Simulation summary

Task: estimate the PBEsol on HSE06 geometries result for Ag on Zr's site in monoclinic ZrO2 in P21/c (charge 0, spin 1/2, about C1 symmetry, nucleus: Zr with 7 O at 2.06 to 2.25 Å, 4.76 Å from the atom with the most spin) (remark: a lower, rearranged state exists).
Answer: CQ(⁹¹Zr) -31.9 MHz and net spin within the atom's Voronoi cell 0.002 electrons